Computed values

The (001) face of CrPd4 (I4/m) (slab thickness = 7.7 Å) was studied in DFT-r2SCAN (remark: not the ground state), where its surface energy equals 1.71 J/m².
Neutral Ga on the Al site (GaAl) (next to 2 P and 2 Sb) in Ga3Al2P4Sb (Imm2) (50-atom supercell) was studied in r2SCAN+rVV10, where its calculated largest E_g near the Fermi energy equals 1.046 eV and its calculated highest occupied to lowest unoccupied eigenvalue gap equals 1.046 eV.
Within PET-MAD-S 1.6+D3(BJ) (machine-learned potential), fluorite-type radium fluoride is found to have a ΔH_f of -4.10 eV atom⁻¹.
A Sn-for-Ga substitution (SnGa) in AgCd2GaTe4 (I-42m) (1/4 substitution) was studied in DFT-HSE06, where its calculated largest E_g near the Fermi energy equals 0.768 eV and its calculated highest occupied to lowest unoccupied eigenvalue gap equals 0.000 eV.
The (010) face of ordered Cd0.2Hg0.8S (Cm) (slab thickness = 8.3 Å) was studied in DFT (LDA), where its calculated smallest direct gap equals 0.811 eV.
RuAl5 (I4/mcm) was studied in MVS, where its density of states within about 0.4 eV of the Fermi energy equals 0.402 states/eV per atom.
A neutral Sb-site vacancy (VSb) in HSbS2 (P-1) (32-atom supercell) was studied in PBEsol+D3(BJ), where its total spin magnetic moment of the cell equals 0.965 Bohr magnetons and its maximum spin magnetic moment on a single atom equals 0.118 Bohr magnetons.
Within DFT-HSE06, Zr2Ni2Sn (P42/mnm) (remark: doubtful: it includes the strain energy of another functional's geometry) is found to have a ΔH_f of -0.64 eV atom⁻¹.